Computed values

Task: estimate the r²SCAN+rVV10 result for RbNaZnTe₂ in Cmc2₁, #36.
Answer: static k value 8

Q: What does HSE06 give for ThAg₂As₂ in R-3m, #166?
A: The static k value is 25.

Q: What does r2SCAN give for scheelite-type AgReO₄?
A: The static k value is 8.

Q: What does r²SCAN+rVV10 give for KF5 in Imm2?
A: The static k value is 11.